Compound & Symmetry & Case & Theory & Closest He-Rh contact [Å] & Closest He-Si contact [Å] & d(He–V_Si) with the vacancy at the nearest ideal Si site [Å] & Jump length λ of the helium atom [Å] \\
\hline
RhSi & Pnma & He migration by the interstitial mechanism, on the way He takes a site of Si and pushes that atom out, at the highest saddle for diffusion in three dimensions, He next to 4 Rh and 3 Si, host Si displaced off the lattice sites & r2SCAN & 2.01 & 2.25 & 1.56 & 2.09 \\